rev-vdW-DF2 gives the reaction MoH2Cp2* + H* → MoH2(Cp)* + CpH* on Si-terminated Mo3Si(110) (remark: this method missed its lab check; the saddle is only one stage's, and another may be higher; DFT didn't follow the whole path) an activation energy relative to the separately adsorbed reactants of 0.65 eV.
r²SCAN+rVV10//rev-vdW-DF2 predicts that the reaction cyclo[CCCH2CHCHCHCH2CH]* + O* → cyclo[CCCH2CHCHCCH2CH]* + OH* on Rh(211) (remark: the same calculation in rev-vdW-DF2 missed its lab check; the slab's lower magnetic state isn't used) has an activation energy relative to the separately adsorbed reactants of 2.07 eV.
optB88-vdW//rev-vdW-DF2 predicts that the reaction acac* + HI* → Hacac* + I* on Mo(110) (Hacac: acetylacetone (enol), acac: acetylacetonate) (remark: the same calculation in rev-vdW-DF2 missed its lab check) has an activation energy relative to the separately adsorbed reactants of 0.06 eV.
optB88-vdW//rev-vdW-DF2 predicts that TaH_ads + H_ads -> Ta_ads + H₂_ads on TaSi₂(101̄2) (Si-terminated) (remark: the same calculation in rev-vdW-DF2 missed its lab check; the surface itself rearranges) has an activation energy relative to the separately adsorbed reactants of 1.22 eV.
optB88-vdW//rev-vdW-DF2 predicts that the surface reaction HF* + O* → OH* + F* on the Ru(0001) surface (remark: the same calculation in rev-vdW-DF2 missed its lab check) has an activation energy relative to the separately adsorbed reactants of 0.13 eV.
RPBE//rev-vdW-DF2 predicts that the elementary step Ir(CH₂CHCH₂)₃* + O* → Ir(CH₂CHCH₂)₂* + CH₂CH(CH₂)O* on Ir(111) (remark: only an estimate, as no saddle converged) has an activation energy relative to the separately adsorbed reactants of 0.53 eV.